First-principles data

Calculations on intermetallic CaY₂Pd₃Al₃ (Amm2, No. 38) with r2SCAN meta-GGA yield a D(EF) of 0.58 per eV per atom.

Calculations on Y₄ON₃ (Pm3̄m, No. 221) with r2SCAN meta-GGA yield a D(EF) of 0.15 per eV per atom.